Calculated properties

formula; symmetry; system; theory; remark; magnetic moment per atom [Bohr magnetons per atom]; lab value
Mn2Co3NiAu2N; Fmm2; -; LDA; -; 1.10; -
C4H12CuN2O6; C2/c; -; vdW-DF-cx; -; 0.04; -
iron cobalt aluminum silicide (Fe2Co2Al3Si); P4/mmm; -; r2SCAN; -; 0.21; -
uranous-uranic oxide; Cmmm; biaxially strained by +2.25% in the (010) plane, cell otherwise fixed; PBEsol+SOC; doubtful; 0.10; -
lanthanum manganese palladium antimonide (LaMnPdSb2); P4/nmm; -; HSE06; -; 0.81; -
triiron aluminide; I4/mmm; biaxially strained by -3% in the (001) plane; PBEsol; -; 1.50; unstrained Fe3Al (Fm-3m): saturation moment per atom = 1.3 μB
intermetallic MnCoPd2Ni8; P-1; biaxially strained by +2.4% in the (001) plane; HSE12s; -; 1.25; -
iron palladium platinum telluride (Fe2PdPtTe8); C2/m; biaxially strained by +2% in the (001) plane, cell otherwise fixed; PBEsol; -; 0.17; -